Crystal; Case; Functional; Remark; Vertical emission energy if radiative (electron capture at charge +1) [eV]; Vertical photoionization energy (electron release from charge 0) [eV]
monoclinic ZrO₂; tungsten at the zirconium position, N↑ − N↓ equivalent to 1 μB at q = +1 and 2 μB at q = 0; DFT-r2SCAN; such energies were too low in their lab check; 0.44; 2.14